First-principles data

1. intermetallic Mn7FePd6Ni2 [C2]: PBEsol (remark: not the ground state; doubtful: the cell and its end members may not have kept one structure) energy relative to the composition-weighted average of Mn4Pd3Ni and Fe4Pd3Ni in their I4/mmm forms 18.60 meV atom⁻¹